Calculated properties

r2SCAN meta-GGA predicts that ScBiO3 in R3c has a quadrupole coupling size (Sc) of 12.3 MHz, a highest NQR line (Sc) of 2.63 MHz, a field gradient Vzz (O) of 4.82 ×10²¹ V/m², a field gradient's asymmetry (O) of 0.21, a quadrupole coupling size (O) of 2.99 MHz and a highest NQR line (O) of 0.888 MHz.